At the ωB97X-D3(BJ) level, the transition state of the gas-phase ligand exchange Ru(Me-amd)2(CO)2 + BCl3 → Ru(Me-amd)Cl(CO)2 + BCl2N(C(CH3)(NCH3))(CH3) (singlet path, step 1 of 2; Me-amd: N,N'-dimethylacetamidinate) shows a B-N distance (bond that the reaction forms) of 1.54 Å and a B-N Mayer bond order (bond that the reaction forms) of 0.89.